formula & space group & system & functional & remark & principal ⁶³Cu hyperfine value (smallest in size) [MHz] & principal ⁶³Cu hyperfine value (middle in size) [MHz] & principal ⁶³Cu hyperfine value (largest in size) [MHz] & core-polarization part of the isotropic ⁶³Cu hyperfine coupling [MHz] \\
\hline
alpha-quartz SiO2 & P3221, #154 & Cu-Ge pair (Cu_i–Ge_Si), charge +2, spin 1/2, about C1 symmetry, nucleus: Cu with 4 O at 1.88 to 2.24 Å, part of the defect and with the most spin & HSE06 hybrid DFT & transition-metal guests' couplings missed their lab check; much of the isotropic part may be the PAW potential's error; the orbital term is left out, and may be large & -30.0 & -368 & 669 & -235 \\